Simulation summary

* monolayer ZrSe2 on a polar monolayer of CuBiP2Se6, √3×√3 on 1×1 cells, rotated by 30°, the polar layer strained to fit, the polar layer's dipole away from ZrSe2, which lies on its side without the Cu: rev-vdW-DF2 (remark: not checked against measurements) change in electrostatic potential from the vacuum below to the vacuum above -0.462 V
* monolayer H-WTe2 on a polar monolayer of CuInP2S6, √3×√3 on 1×1 cells, rotated by 30°, the polar layer strained to fit, the polar layer's dipole away from H-WTe2, which lies on its side without the Cu: rev-vdW-DF2 (remark: not checked against measurements) change in electrostatic potential from the vacuum below to the vacuum above -0.294 V